methylated amorphous SiO2 (a model of SiOCH), with 2.8 Si-CH3 and 1.4 OH per nm², carrying the product of O-H* + Ru(dmpd)2 → O-Ru(dmpd)* + Hdmpd, reaction Ru(dmpd)* + H2 → RuH* + Hdmpd, supercell area 1.45 nm², p_gas = 10 Pa | transition-state theory on ωB97M-V//r²SCAN+rVV10 (remark: not checked against measurements; a spin crossing wasn't calculated; one patch of a glass that a learned potential made; the precursor's own reaction is doubtful; the slab may have a lower form) | Arrhenius activation energy of the reaction from the adsorbed state at 250 °C 0.40 eV | log10(k/s⁻¹) from the adsorbed state at 250 °C 8.6 | lg(k_rev/s⁻¹), T = 250 °C 11.6 | log10 of the forward rate per site in s⁻¹ at 250 °C, ignoring the reverse reaction 3.1
bare a-HfO2, reaction [C4H9S]* + Ru(tmm)(CO)3 → [C4H9S]Ru(tmm)(CO)2* + CO (Ru(tmm)(CO)3 = tricarbonyl(trimethylenemethane)ruthenium) at a full inhibitor layer of butanethiol (bound by BuSH → C4H9S* + H*; 0.8 per nm²), supercell area 1.19 nm², p_gas = 10 Pa | transition-state theory on HSE06-D3(BJ)//r²SCAN+rVV10 (remark: not checked against measurements; an unconfirmed saddle; one patch of a glass that a learned potential made; with estimated vibrations) | Arrhenius activation energy of the reaction from the adsorbed state at 250 °C 1.83 eV | log10(k/s⁻¹) from the adsorbed state at 250 °C -4.5 | lg(k_rev/s⁻¹), T = 250 °C 2.3 | log10 of the reactive sticking probability at 250 °C -10.1